DFT results

| Crystal | Symmetry | Theory | Result |
|---|---|---|---|
| orthorhombic PbBi2S4 | Pnma, no. 62 | r²SCAN+rVV10 | elastic constant (C11) 38.3 GPa; elastic constant (C12) 30.0 GPa; elastic constant (C13) 3.1 GPa; elastic constant (C22) 99.2 GPa; elastic constant (C23) 44.4 GPa; elastic constant (C33) 77.7 GPa |
| triclinic K2ZnSb(SH)S3 | P-1, no. 2 | r²SCAN | elastic constant (C11) 58.4 GPa; elastic constant (C12) 11.2 GPa; elastic constant (C13) 9.8 GPa; elastic constant (C22) 36.7 GPa; elastic constant (C23) 11.3 GPa; elastic constant (C33) 42.3 GPa |
| monoclinic La4IrSeS2 | P2/m, no. 10 | r²SCAN+rVV10 | elastic constant (C11) 102 GPa; elastic constant (C12) 50.9 GPa; elastic constant (C13) 51.7 GPa; elastic constant (C22) 135 GPa; elastic constant (C23) 61.4 GPa; elastic constant (C33) 112 GPa |
| Y4SnPS2 | P2/m | r²SCAN | elastic constant (C11) 140 GPa; elastic constant (C12) 42.9 GPa; elastic constant (C13) 49.7 GPa; elastic constant (C22) 127 GPa; elastic constant (C23) 57.3 GPa; elastic constant (C33) 132 GPa |
| trigonal CuScTe2 | P3m1, no. 156 | r²SCAN+rVV10 | elastic constant (C11) 104 GPa; elastic constant (C12) 46.2 GPa; elastic constant (C13) 41.2 GPa; elastic constant (C33) 97.8 GPa; elastic constant (C44) 24.0 GPa; elastic constant (C14) 6.8 GPa |
| monoclinic C4H7I2NS2 | Cc, no. 9 | r²SCAN+rVV10 | elastic constant (C11) 16.7 GPa; elastic constant (C12) 14.2 GPa; elastic constant (C13) 6.6 GPa; elastic constant (C22) 19.5 GPa; elastic constant (C23) 5.9 GPa; elastic constant (C33) 18.4 GPa |
| monoclinic Sr3RhCu | P2_1/m, no. 11 | r²SCAN | elastic constant (C11) 59.0 GPa; elastic constant (C12) 14.7 GPa; elastic constant (C13) 6.5 GPa; elastic constant (C22) 57.7 GPa; elastic constant (C23) 21.7 GPa; elastic constant (C33) 32.7 GPa |
| tetragonal Zr2AuZn | P4/mmm, no. 123 | r²SCAN | elastic constant (C11) 134 GPa; elastic constant (C12) 106 GPa; elastic constant (C13) 116 GPa; elastic constant (C33) 163 GPa; elastic constant (C44) 62.6 GPa; elastic constant (C66) 48.7 GPa |
| triclinic C8H10N14O4 | P-1, no. 2 | r²SCAN+rVV10 | elastic constant (C44) 9.0 GPa; elastic constant (C55) 8.1 GPa; elastic constant (C66) 7.2 GPa; elastic constant (C14) 2.8 GPa; elastic constant (C15) -3.1 GPa; elastic constant (C16) -4.0 GPa |
| monoclinic Sc6Ge2SbSe3 | C2/m, no. 12 | r²SCAN | elastic constant (C46) -8.2 GPa |
| triclinic C14H28Eu2N4O24 | P-1, no. 2 | r²SCAN+rVV10 | elastic constant (C11) 34.6 GPa; elastic constant (C12) 13.1 GPa; elastic constant (C13) 16.3 GPa; elastic constant (C22) 33.2 GPa; elastic constant (C23) 28.2 GPa; elastic constant (C33) 61.1 GPa |
| ZrCo2B2 | I4/mmm | r²SCAN | elastic constant (C11) 447 GPa; elastic constant (C12) 168 GPa; elastic constant (C13) 156 GPa; elastic constant (C33) 356 GPa; elastic constant (C44) 199 GPa; elastic constant (C66) 232 GPa |